Computed values

DD-PBE0 on HSE06 geometries predicts that a bromine atom occupying an oxygen lattice site (Br_O) in baddeleyite-type HfO2 (charge 0, spin 1/2, on the O site with 3 Hf at a mean 2.08 Å, about C1 symmetry, nucleus: Hf with 7 O at 2.05 to 2.24 Å, 3.47 Å from the atom with the most spin) (remark: hardly checked against measurements for such a metal; the orbital term is left out, and may be large; the isotropic part lacks core polarization) has an isotropic hyperfine coupling constant of ¹⁷⁷Hf of 8.83 MHz and an axial part (A∥ − A_iso)/2 of the ¹⁷⁷Hf hyperfine tensor of -0.34 MHz. rev-vdW-DF2 gives the reaction ZrBr4* + Si* → ZrBr3* + SiBr* on Si-terminated ZrSi2(021) (axes c < a < b) (remark: this method puts whole depositions too far uphill) a reaction energy at infinite separation of the adsorbed species of -0.41 eV. optB88-vdW//rev-vdW-DF2 gives the reaction AlH3(N(CH3)3)* → AlH3* + N(CH3)3* on Al-terminated Al3Ti(110) precovered with 6.4 I per nm² (surface cell area 1.4 nm²) (remark: the same calculation in rev-vdW-DF2 missed its lab check on clean surfaces' barriers; the layer has a lower arrangement that the search missed; only an estimate, as no saddle converged; it binds differently on the clean surface) a ΔEa,app (covered − clean), with gas-phase reference states of 0.57 eV. PBEsol on HSE06 geometries predicts that the hafnium-lanthanum pair (Hf_Zr–La_Zr) in monoclinic ZrO2 (P2_1/c) (charge 0, spin 1/2, about C1 symmetry, nucleus: Zr with 7 O at 2.04 to 2.25 Å, 3.19 Å from the atom with the most spin) (remark: a lower, rearranged state exists) has a quadrupole interaction constant eQV_zz/h for zirconium-91 of -21.5 MHz and an atomic spin population (Voronoi partitioning) of -0.003 electrons. r²SCAN on HSE06 geometries predicts that an iridium atom occupying a titanium lattice site (Ir_Ti) in rutile TiO2 (P4_2/mnm) (charge +3, spin 1, about D2h symmetry, nucleus: Ti with 6 O at 1.84 to 2.10 Å, 3.08 Å from the atom with the most spin, mean of 2 alike) (remark: not checked against measurements; the ground state is unsure) has a CQ(⁴⁷Ti) of 11.9 MHz. transition-state theory on r²SCAN+rVV10 predicts that the reaction Zn(CH3)2(g) → ZnCH3* + CH3* (dissociative adsorption) at two atoms of one trimer (bare As and bare As) on clean (2×2)-reconstructed GaAs(111)B surface (1.66 nm² surface cell) (remark: this method missed its lab check on barriers) has a log10 of the number of barrier crossings per second per free site from the gas at 1 Torr, 400 °C of -2.6, a log10 of the number of barrier crossings per second per free site from the gas at 1 Torr, 550 °C of -1.8, a log10 of the number of barrier crossings per second per free site from the gas at 1 Torr, 700 °C of -1.2, a base-10 logarithm of the rate constant (s⁻¹) at 400 °C, with the adsorbed state as the initial state of 6.3, a base-10 logarithm of the rate constant (s⁻¹) at 550 °C, with the adsorbed state as the initial state of 7.4 and a base-10 logarithm of the rate constant (s⁻¹) at 700 °C, with the adsorbed state as the initial state of 8.2. HISS predicts that an interstitial hydrogen atom (H_i) in sphalerite ZnTe (N↑ − N↓ equivalent to 1 μB at q = 0 and 0 μB at q = -1) (remark: one charge is never the lowest (negative U); one vibration describes it poorly; such values missed their lab check) has an effective vibrational energy ħΩ of the charge 0 state along the 0/-1 configuration coordinate of 18 meV, a Huang–Rhys S of the final charge state -1 after a vertical transition at the geometry of charge state 0 of 83 and an effective vibrational energy ħΩ of the charge -1 state along the 0/-1 configuration coordinate of 21 meV. HSE predicts that a nitrogen atom occupying an oxygen lattice site (N_O) in ordered Hf0.5Zr0.5O2 (Pc) (O site, 2 Hf + 1 Zr neighbours at a mean 2.11 Å, net moment 1 μB at charge +2 and 0 μB at charge +1, metastable form at charge +1) (remark: such barriers missed their lab check, and real ones can be far lower) has a height of the crossing point above the initial-state minimum in the configuration coordinate diagram, electron capture at q = +2 of 1.24 eV and a Marcus activation energy for electron capture by the defect in charge state +2 of 0.98 eV. r²SCAN predicts that a Ga atom (bonded to 4 O; 3.57 Å from the defect) at interstitial H (charge -1; as H on metal; nearest metals Ga at 1.7 Å, In at 2.1 Å, Ga at 2.5 Å, Ga at 3.1 Å and Ga at 3.4 Å) in amorphous ternary oxide containing indium and gallium in a mole ratio of 1 to 2 (remark: such values missed their lab check; a learned potential made the glass; usually not the lowest form at this charge) has a C_Q(⁷¹Ga) of 20.8 MHz and an EFG asymmetry parameter η of 0.44. PBEsol on r²SCAN+rVV10 geometries gives a substrate-free HfO2 film 6 cation layers thick, cut parallel to the (001) plane of the monoclinic P21/c crystal (2x1 cell, bare film, Ti-doped at 1 Hf sites, cell area 53 Å², dopants at the surface cation sites) (remark: not checked against measurements; includes a lasting rearrangement of the host) a doping reaction energy (reactant: rutile TiO2, by-product: monoclinic HfO2) of -0.677 eV per Ti and a dopant-induced shift in the vacuum-level step ΔE_vac (dopant side minus far side) of 0.31 eV. r²SCAN+rVV10 gives a periodic (110) heterostructure of alternating SrZrO3 and BaZrO3 perovskite layers (alternating 1 and 1 cation layers, stress-free, space group P42/nmc) (remark: not checked against measurements) a maximum O displacement from the ideal position of 0.34 Å. r²SCAN predicts that an additional N atom in a-Ti35Si22N43 (in one cell, at the highest saddle of the easiest endless path, with nearby atoms Si 1.81, Ti 1.93, Ti 1.95, Si 1.98 Å away) (remark: a learned potential made the glass) has a Bader atomic charge q(N) of -1.99 e, a partial atomic volume Ω_N (rough estimate) of 6.4 Å3, a change in the cell's magnetic moment on adding N of 1.26 μ_B and a maximum atomic displacement in the host (occurring for N) of 1.12 Å. DFT-LDA gives wz-ZnO with Al and compensating vacancies on 4.17% and 2.08% of the cation lattice sites, respectively (zero stress, one Zn45Al2O48 special quasirandom structure (SQS), single-domain) (remark: not checked against measurements) a piezoelectric stress coefficient e33 of 1.35 C/m2, a piezoelectric stress coefficient e31 of -0.63 C/m2, a piezoelectric stress coefficient e15 of -0.52 C/m2 and a clamped-film piezoelectric coefficient e31,f of -1.32 C/m2. r²SCAN+rVV10+SOC gives free-standing h-BN monolayer with an Zr adatom (remark: such values missed their lab check) a (2+/+) CTL above the VBM of -1.63 eV, a (+2/+1) charge transition level relative to the vacuum level of -7.67 eV, a (+/0) CTL above the VBM of 1.92 eV and a (+1/0) charge transition level relative to the vacuum level of -4.12 eV. GGA-PBEsol predicts that AlAs (F-43m) (relaxed shear on the (111) plane in the [11-2] direction at a fixed hydrostatic pressure of −2 GPa, stress and strain measured from equilibrium at that pressure) has a true (Cauchy) shear stress when sheared by 42% of 4.99 GPa. transition-state theory on r²SCAN+rVV10 predicts that the etch step (*N)2SiF2 + CF4(g) → (*N)SiF3 + *N(CF3) (CF4 breaking the Si-N back bond; once the site has reacted with 1 HF; the site also has a dative bond to *NH2) on β-Si3N4(0001) with 6.0 F and 6.0 NH per nm² (1.50 nm² cell) (remark: this method missed its lab check on barriers) has a decadic logarithm of the barrier-crossing frequency per vacant site in s⁻¹ from the gas at 1 Torr and 25 °C of -49.0, a decadic logarithm of the barrier-crossing frequency per vacant site in s⁻¹ from the gas at 1 Torr and 250 °C of -27.4, a decadic logarithm of the barrier-crossing frequency per vacant site in s⁻¹ from the gas at 1 Torr and 600 °C of -15.7, a log10 of the forward rate constant (s⁻¹) at 25 °C, starting from the adsorbed reactant of -42.4, a log10 of the forward rate constant (s⁻¹) at 250 °C, starting from the adsorbed reactant of -19.5 and a log10 of the forward rate constant (s⁻¹) at 600 °C, starting from the adsorbed reactant of -7.2. transition-state theory on HSE06-D3(BJ)//r²SCAN+rVV10 predicts that the reaction BCl2* + H* → BCl* + HCl(g) (elimination from an adsorbed fragment; the group's Cl leaves with the other site's H, and its B atom bonds to that site) at the two atoms of one dimer (Ge-BCl2 and Ge-H) on otherwise H-terminated Ge(001)-(2×1) (2.56 nm² surface cell) (remark: not checked against measurements) has a log k (base 10, s⁻¹), 300 °C of -8.2, a log k (base 10, s⁻¹), 400 °C of -5.0 and a log k (base 10, s⁻¹), 500 °C of -2.6. RPBE//r²SCAN+rVV10 predicts that the reaction Zr* + NH3(g) → Zr(NH3)* at a top Zr atom (originally bonded to 6 F) on ZrF4 in the amorphous phase (1.39 nm² surface cell) (remark: not checked against measurements; one site of one small amorphous model) has a reaction energy of the ligand's uptake of -0.81 eV. HSE gives interstitial N in wurtzite ZnO (P63mc) (charge 0, spin 1/2, about Cs symmetry, nucleus: O with 4 Zn at 1.96 to 1.97 Å, 3.21 Å from the atom with the most spin, mean of 2 alike) (remark: the sign means little, as η is near 1) a ¹⁷O quadrupolar coupling constant CQ of 0.70 MHz and an EFG asymmetry parameter η of 0.93. r²SCAN+rVV10 predicts that charge-compensated Cr-doped HfO2, space group Pbcn (No. 60), 12.5% cation-site doping, 3.12% of O sites vacant (0 GPa, Hf28Cr4O62 quasirandom supercell, single configuration) has a mean qB(Cr) of 1.87 e, a mean qB(Hf) of 2.73 e and a mean qB(O) of -1.35 e. DD-PBE0 on HSE06 geometries predicts that an interstitial rhodium atom (Rh_i) in sapphire (Al2O3) (charge +2, spin 1/2, about Ci symmetry, nucleus: Al with 6 O at 1.80 to 2.10 Å, 2.86 Å from the atom with the most spin, mean of 2 alike) (remark: the isotropic part lacks core polarization) has a ²⁷Al isotropic hyperfine coupling constant of -3.05 MHz and a b(²⁷Al) = (A∥ − A_iso)/2 of 0.67 MHz. r²SCAN gives polar orthorhombic Hf0.75Zr0.25O2 (space group 29) with cation-site Ga at 12.5% and compensating O vacancies on 3.12% of the O sublattice (σ = 0, one Hf21Zr7Ga4O62 SQS supercell, coherent polarization reversal with polar/spacer layer exchange) (remark: the same calculation in r2SCAN+rVV10 missed its lab check; real films switch at far lower fields) a forward-switching intrinsic Ec, from the steepest gradient of the energy–polarization path of 16.7 MV/cm and a theoretical intrinsic coercivity from the steepest slope of the polarization-reversal path, backward of 5.3 MV/cm. r²SCAN on HSE06 geometries gives the aluminum-titanium pair (Al_Si–Ti_Hf) in HfSiO4 (I4_1/amd) (charge +2, spin 3/2, about C1 symmetry, nucleus: Ti with 7 O at 1.93 to 2.30 Å, part of the defect, 4.64 Å from the atom with the most spin) (remark: transition-metal guests' couplings missed their lab check; much of the isotropic part may be the PAW potential's error; the orbital term is left out, and may be large; in a test radical the isotropic part was over 25% off the all-electron value) an isotropic HFCC of titanium-47 of 2.07 MHz. PBEsol on r²SCAN geometries gives Se on Ta's site at the coherent twin boundary on (112) in Ta (Im-3m) (after sliding sideways from the ideal structure) (remark: not checked against measurements; the reference site may not be converged) an E_seg at the site nearest the fault plane, negative for binding of -0.231 eV and a segregation energy at the lowest-energy site near the fault (negative = bound) of -0.338 eV.